Computed values

| compound | space group | case | method | remark | result |
|---|---|---|---|---|---|
| NiSi₃P₄ | I4̄2m | (001) surface plane, NiSi-terminated, with 2 P beneath and, on the other side, terminated by 2 P, with 2 Si beneath | DFT (r2SCAN) | - | avg. surface energy γs 1.11 J m-2; average tensile surface stress (τ11 + τ22)/2 1.5 N/m |
| VRu2Ir | P1 | (001) surface, ending in RuIr over VIr and, on the other side, ending in 2 Ru over V | DFT (r2SCAN) | - | avg. surface energy γs 2.73 J m-2; average tensile surface stress (τ11 + τ22)/2 3.2 N/m |
| Mg2Ir5GeB2 | P4/mbm | (100) surface, ending in B over Ir and, on the other side, ending in Mg over Ir | DFT (r2SCAN) | - | avg. surface energy γs 2.17 J m-2; average tensile surface stress (τ11 + τ22)/2 1.9 N/m |
| ZnBa₃ON₂ | P4/mmm | (001) surface plane, Ba-terminated, with N beneath and, on the other side, BaO-terminated, with Ba beneath | DFT (r2SCAN) | The ionisation energy lies outside the usual range, so it may be wrong | avg. surface energy γs 0.57 J m-2; E_CBM − ESS (lowest unoccupied surface state) 0.56 eV; average tensile surface stress (τ11 + τ22)/2 1.9 N/m |
| IrRh₃La₂Ge₄ | P4̄m2 | (100) surface plane, LaRhIrGe₂-terminated, with LaRh₂Ge₂ beneath and, on the other side, LaRh₂Ge₂-terminated, with LaRhIrGe₂ beneath | DFT (r2SCAN) | - | avg. surface energy γs 1.48 J m-2; average tensile surface stress (τ11 + τ22)/2 1.7 N/m |
| Rh₄Sc₅Si₁₀ | P4/mbm | (100) surface plane, Si-terminated, with Rh and ScSi₂ beneath and, on the other side, Sc-terminated, with Si beneath | DFT (r2SCAN) | - | avg. surface energy γs 1.70 J m-2; average tensile surface stress (τ11 + τ22)/2 1.3 N/m |
| barium tetragermanate | P321 | (101̄1) surface plane, terminated by half a layer of O, with Ge beneath and, on the other side, terminated by half a layer of O, with Ge₂O₃ beneath | DFT (r2SCAN) | - | avg. surface energy γs 1.27 J m-2; average tensile surface stress (τ11 + τ22)/2 0.4 N/m |
| SnRhLa | P6̄2m | (0001) surface plane, La₃Rh-terminated, with Rh₂Sn₃ beneath and, on the other side, Rh₂Sn₃-terminated, with La₃Rh beneath | DFT (r2SCAN) | - | avg. surface energy γs 1.46 J m-2; average tensile surface stress (τ11 + τ22)/2 1.2 N/m |
| Co₄Zr₄Ge₇ | I4/mmm | (101) surface plane, Zr₂Ge₂-terminated, with 2 Co beneath and, on the other side, terminated by 2 Co, with ZrGe₃ beneath | DFT (r2SCAN) | - | avg. surface energy γs 1.75 J m-2; average tensile surface stress (τ11 + τ22)/2 0.9 N/m |
| Zn₃Ba₂As₂O₂ | I4/mmm | (103) surface plane, BaZn-terminated, with As beneath and, on the other side, ZnO-terminated, with BaZn beneath | DFT (r2SCAN) | - | avg. surface energy γs 0.68 J m-2; average tensile surface stress (τ11 + τ22)/2 1.1 N/m |
| Sc₂N | R3̄m | (101̄1) surface plane, Sc-terminated, with N beneath | DFT (r2SCAN) | - | avg. surface energy γs 1.61 J m-2; average tensile surface stress (τ11 + τ22)/2 1.6 N/m |
| ordered LaNiGe₀.₅Si₀.₅ | P6̄m2 | (101̄0) surface plane, NiGe-terminated, with NiSi beneath and, on the other side, terminated by 2 La, with NiSi beneath | DFT (r2SCAN) | - | avg. surface energy γs 1.56 J m-2; average tensile surface stress (τ11 + τ22)/2 0.5 N/m |
| Ag2BeSnS4 | I-4 | (103) surface, ending in S over Be and, on the other side, ending in Sn over S | DFT (r2SCAN) | - | avg. surface energy γs 0.57 J m-2; average tensile surface stress (τ11 + τ22)/2 0.2 N/m |
| TiAl3 | I4/mmm | (101) surface, ending in half a plane of Al over Al, Ti, Al, Al, Al and Al and, on the other side, ending in half a plane of Al over Al, Ti, Al and Ti | DFT (r2SCAN) | - | avg. surface energy γs 1.93 J m-2; average tensile surface stress (τ11 + τ22)/2 2.2 N/m |
| Y₆As₃PSe₂ | C2/m | (001) surface plane, As-terminated, with Y and Se beneath and, on the other side, Y-terminated, with Se beneath | DFT (r2SCAN) | - | avg. surface energy γs 1.50 J m-2; average tensile surface stress (τ11 + τ22)/2 0.3 N/m |
| RhRu₂LaB₂ | Cmmm | (110) surface plane, LaRu-terminated, with B beneath and, on the other side, B-terminated, with RuRh beneath | DFT (r2SCAN) | - | avg. surface energy γs 2.18 J m-2; average tensile surface stress (τ11 + τ22)/2 0.8 N/m |